DFT results

tantalum [Im3̄m], randomly distributed H interstitials, concentration of 3.0 per 100 host sites | PBEsol | root mean square deviation (RMSD) of atomic positions from the lattice sites 0.03 Å | largest principal strain against the perfect crystal at equal volume (in any cell, uncertain by up to 2 points) 0.3 % | average number of Ta neighbors per interstitial atom 4
NiSi [Pnma], randomly placed Ge atoms on Si sites, 3.1 per 100 lattice sites, or 6% of the Si sites | PBEsol | root mean square deviation (RMSD) of atomic positions from the lattice sites 0.03 Å | largest principal strain against the perfect crystal at equal volume (in any cell, uncertain by up to 2 points) 1.0 %
titanium monosilicide [Pnma], disorder due to antisite defects, chemical long-range order 0.75 on a scale from 0 for random to 1 for ordered | PBEsol (remark: the lattice partly rebuilt itself on relaxing; a cell changed shape, which a film might not allow) | root mean square deviation (RMSD) of atomic positions from the lattice sites 0.46 Å | largest principal strain against the perfect crystal at equal volume (in any cell, uncertain by up to 2 points) 3.8 %
hafnium nitride [Fm3̄m], N lattice sites left vacant at random, concentration 6% on the nitrogen sublattice, 2.9 per 100 sites overall | PBEsol | root mean square deviation (RMSD) of atomic positions from the lattice sites 0.02 Å | largest principal strain against the perfect crystal at equal volume (in any cell, uncertain by up to 2 points) 0.2 %
zirconium trialuminide [I4/mmm], Zr lattice sites left vacant at random, D023 phase, concentration of 48% on the Zr sublattice, or 12.0 per 100 total lattice sites | PBEsol (remark: a cell changed shape, which a film might not allow) | root mean square deviation (RMSD) of atomic positions from the lattice sites 0.14 Å | largest principal strain against the perfect crystal at equal volume (in any cell, uncertain by up to 2 points) 5.3 %
cobalt monosilicide [P2₁3], Co lattice sites left vacant at random, concentration 12% on the cobalt sublattice, 6.2 per 100 sites overall | PBEsol | root mean square deviation (RMSD) of atomic positions from the lattice sites 0.05 Å | largest principal strain against the perfect crystal at equal volume (in any cell, uncertain by up to 2 points) 0.2 %
ruthenium aluminide [Pm3̄m], randomly distributed substitutional Ru on Al sites, concentration 12% on the aluminum sublattice, 6.1 per 100 sites overall | PBEsol | root mean square deviation (RMSD) of atomic positions from the lattice sites 0.06 Å | largest principal strain against the perfect crystal at equal volume (in any cell, uncertain by up to 2 points) 0.5 %
Ir [Fm-3m], randomly placed interstitial O atoms, 2.9 per 100 lattice sites | PBEsol | root mean square deviation (RMSD) of atomic positions from the lattice sites 0.11 Å | largest principal strain against the perfect crystal at equal volume (in any cell, uncertain by up to 2 points) 0.1 % | average number of Ir neighbors per interstitial atom 4